First-principles data

- YNiGe (Pnma), Ta substituting for Y, 1 in 8: PET-OMat-S (machine-learned potential) ΔE_sub 1.60 eV
- Sc2Ni2Zn (No. 71), (010)-oriented surface, film 10.2 angstroms in thickness: HSE06 average DOS within approximately ±0.2 eV of the Fermi level 0.541 states/eV per atom
- Ru2RhCoAl4 (No. 160), Ni substituting for Ru (8-fold site), 1/8 substitution: HSE06 average DOS within approximately ±0.4 eV of the Fermi level 0.201 states/eV per atom
- RuNiCu (No. 44), (010)-oriented surface, film 5.4 angstroms in thickness: MACE-MPA-0 (machine-learned potential) E_surf 1.99 J/m²
- In3Ga5Sb8 (P3m1), Cd substituting for Ga (site 1 of 5), 1 in 15: PET-MAD-S 1.6+D3(BJ) (machine-learned potential) ΔE_sub 0.36 eV
- In2GaAlTe4 (I-42m), Pb substituting for In, 1 in 8: PBEsol (remark: doubtful: the cell's symmetry or starting geometry may have kept it from a lower structure) ΔE_sub 0.18 eV
- TaIr3 (No. 166), (0001)-oriented surface, film 11.1 angstroms in thickness: r2SCAN calculated band gap 0.00 eV
- TaPt2 (No. 139), (110)-oriented surface, film 9.5 angstroms in thickness: PBEsol average DOS within approximately ±0.2 eV of the Fermi level 0.544 states/eV per atom
- Ag2HgGeSe4 (No. 121), (100)-oriented surface, film 5.9 angstroms in thickness: r2SCAN+D3(BJ) electron affinity 4.48 eV
- SrPdIn4 (P21/m), (100) surface, 4.4 Å film: r2SCAN E_surf 0.79 J/m²
- Ca2La2Pd2CuAg (No. 8): PBEsol V/N 24.3 Å³ per atom
- WReS2Te2 (No. 8): r2SCAN+SOC average DOS within approximately ±0.4 eV of the Fermi level 0.196 states/eV per atom